Calculated properties

tetragonal Hf2Cd (I4/mmm); DFT-r2SCAN; interband imaginary permittivity ε″ at 0.5 eV 42; interband imaginary permittivity ε″ at 0.75 eV 42; interband imaginary permittivity ε″ at 1 eV 35; interband imaginary permittivity ε″ at 1.25 eV 26; interband imaginary permittivity ε″ at 1.5 eV 28; interband imaginary permittivity ε″ at 2 eV 25
Ti2VCo (Fm-3m); DFT-r2SCAN; interband imaginary permittivity ε″ at 3 eV 26; interband imaginary permittivity ε″ at 5 eV 8.4